Simulation summary

| crystal | space group | system | theory | remark | result | measured |
|---|---|---|---|---|---|---|
| AlB<sub>2</sub>N<sub>3</sub> | I-4m2 | (100) slab, 6.8 Å thin film | SevenNet-0 (machine-learned potential) | - | specific surface energy 1.62 J m-2 | - |
| ordered Mg<sub>0.25</sub>Cd<sub>0.25</sub>Zn<sub>0.5</sub>O | P3m1 | (11-20) slab, 8.2 Å thin film | DFT (LDA) | - | specific surface energy 1.14 J m-2 | - |
| Ni<sub>4</sub>As<sub>3</sub>Bi | Imm2 | (100) slab, 5.5 Å thin film | DFT-PBEsol | - | computed VBM–CBM gap 0.00 eV | - |
| ZnSe (zinc monoselenide) | - | (110)-oriented film, ~8 Å thick, outermost Se replaced by O | PBE0@PBE | - | ionization energy 6.53 eV | - |
| Zr4Ge3Sn | P3m1 | under +2.4% of biaxial strain in the (0001) plane (on the ordered crystal's own axes) | DFT-r2SCAN | - | electronic density of states near the Fermi level (within about 0.4 eV) 0.662 states/eV per atom | - |
| Ga<sub>2</sub>Al<sub>2</sub>N<sub>3</sub>P | Pmm2 | neutral V<sub>N</sub> (site 2 of 3), supercell size: 32 atoms | DFT (LDA) | - | electronic density of states near the Fermi level (within about 0.4 eV) 0.110 states/eV per atom | - |
| ordered Hg<sub>0.8</sub>Zn<sub>0.2</sub>Se<sub>0.2</sub>Te<sub>0.8</sub> | R3m | - | Stillinger-Weber (force field) | - | G<sub>H</sub> 16.14 GPa; Young's modulus (Voigt–Reuss–Hill average) 43.38 GPa; C<sub>11</sub> 72.24 GPa; C<sub>12</sub> 36.52 GPa; C<sub>13</sub> 32.67 GPa; C<sub>33</sub> 69.77 GPa | - |
| Hf<sub>2</sub>ZrSe<sub>4</sub>STe | - | 2D form | PET-MAD-S 1.6 (machine-learned potential) | - | mixing energy relative to isostructural Hf<sub>2</sub>ZrS<sub>5</sub>Te and Hf<sub>2</sub>ZrSe<sub>5</sub>Te sheets 3.078 meV/atom | - |
| Ga3P2As | Cmc21 | (110) surface, 3.8 Å film | PET-MAD-S 1.6 (machine-learned potential) | - | specific surface energy 0.60 J m-2 | - |
| Y<sub>2</sub>O<sub>3</sub> (yttrium sesquioxide) | R-3c | neutral V<sub>O</sub>, O-rich limit, 30-atom supercell | DFT (LDA) | doubtful: it includes the strain energy of another functional's geometry | defect formation energy 7.37 eV | - |
| half-Heusler HfPdSn | - | neutral V<sub>Sn</sub>, supercell size: 24 atoms | DFT-r2SCAN | - | average outward breathing displacement of the defect's nearest neighbours 0.018 angstrom; largest atomic shift in the host crystal 0.023 angstrom | - |
| CV<sub>2</sub> | - | (10-10)-oriented film, ≈10-Å-thick layer | DFT-PBE | - | computed VBM–CBM gap 0.00 eV | - |
| face-centered cubic elemental lead | - | (001) slab, 14.8 Å thin film | PET-MAD-S 1.6 (machine-learned potential) | - | specific surface energy 0.36 J m-2 | Pb (Fm-3m): mean surface energy 0.56 J/m² (generally measured just below melting point) |
| ordered LiZnAs<sub>0.75</sub>P<sub>0.25</sub> | P-43m | - | DFT (LDA) | - | atomic volume 15.8 Å^3/atom | - |
| Mg<sub>6</sub>SiGe<sub>2</sub> | Immm | - | PBE+D3(BJ) | - | heat of formation -0.24 eV per atom | - |
| ordered AlTe<sub>0.5</sub>Se<sub>0.5</sub> | - | 2D form | PBE+D3(BJ) | - | computed largest eigenvalue gap in the neighborhood of the Fermi level 1.916 eV; computed E<sub>gap</sub> (HOMO-LUMO) 1.916 eV | - |
| TiSnS<sub>3</sub>Se | P3m1 | Sb<sub>Sn</sub>, site fraction 1/4 | r²SCAN+rVV10 | doubtful: it includes the strain energy of another functional's geometry | substitution energy E<sub>sub</sub> 1.21 eV | - |
| L10 MgIn | - | (110) slab, 11.6 Å thin film | DFT-PBEsol | - | work function Φ 3.98 eV | - |
| HfTeS<sub>2</sub> | P2<sub>1</sub>/m | 2D form, 2 monolayers | vdW-DF-cx | - | work function Φ 4.70 eV | - |
| W<sub>2</sub>CrMoO<sub>12</sub> | Cm | 2D form, 1-layer slab | vdW-DF-C09 | doubtful | ionization energy 7.77 eV | - |
| zinc-blende GaP | F-43m | - | HSE06@PBE | - | computed largest eigenvalue gap in the neighborhood of the Fermi level 2.268 eV; computed E<sub>gap</sub> (HOMO-LUMO) 2.268 eV | band gap 2.35 eV |
| In2WO6 | P42/mnm | (001) surface, 4.8 Å film | DFT-HSE06 | - | computed smallest valence-to-conduction band gap at the same k-point 2.383 eV | - |
| β-carborundum | - | N<sub>C</sub>, site fraction 1/27 | DFT-PBEsol | - | lattice constant a 4.351 angstrom; avg. dopant–NN distance (4 neighbors) 1.912 angstrom; per-atom volume change ΔV/V<sub>0</sub> -0.526 % | - |
| Pt<sub>3</sub>Se<sub>4</sub>Te<sub>2</sub> | P3m1 | 2D form, 1-layer slab | PBE+D3(BJ) | - | electronic density of states near the Fermi level (within about 0.2 eV) 0.272 states/eV per atom | - |
| ordered CdTe<sub>0.25</sub>S<sub>0.75</sub> | P-43m | - | PET-OMat-S (machine-learned potential) | - | bulk modulus B 47 GPa | - |
| Mg2Hg2ZnTe5 | Cm | (010) surface, 4.5 Å film | DFT-r2SCAN | doubtful: it includes the strain energy of another functional's geometry | specific surface energy 0.22 J m-2 | - |
| ordered Hf<sub>0.125</sub>Zr<sub>0.875</sub>N | I4/mmm | - | rSCAN | - | electronic density of states near the Fermi level (within about 0.4 eV) 0.314 states/eV per atom | - |
| LiZnP (lithium zinc phosphide) | - | (110)-oriented film, ~14 Å thick, outermost Li replaced by Ag | PBE+D3(BJ) | - | ionization energy 4.62 eV | - |
| NiSi (nickel monosilicide) | Pmmn | (010) slab, 8.2 Å thin film | DFT-PBEsol | - | mean nearest-neighbour distance 2.304 angstrom; vertical distance between the film's topmost and bottommost nuclei 6.491 angstrom; shortest interatomic distance 2.263 angstrom | - |
| ordered W<sub>0.5</sub>Mo<sub>0.5</sub>Se<sub>2</sub> | Pmma | 2D form, 1-layer slab | LDA+SOC | doubtful: it includes the strain energy of another functional's geometry | heat of formation -0.55 eV per atom | - |
| GeBi<sub>2</sub>Te<sub>4</sub> | - | 2D form, +3% in-plane biaxial strain | HSE06@PBE | doubtful: the step to a band edge, which was taken from another method's bands, may not hold here | computed largest eigenvalue gap in the neighborhood of the Fermi level 0.428 eV; computed E<sub>gap</sub> (HOMO-LUMO) 0.428 eV | - |
| CaSnTa<sub>2</sub>O<sub>7</sub> | Imma | - | SevenNet-0 (machine-learned potential) | - | atomic volume 13.7 Å^3/atom | - |